| Formula | Space group | Case | Theory | Remark | Result |
|---|---|---|---|---|---|
| lithium tetrabromogallate | Cmmm | - | GW (G₀W₀@PBE) | - | theoretical band gap 2.76 eV |
| bismuth nickel oxide | R3c | no spin | PBE | doubtful | lattice constant c 13.39 Å |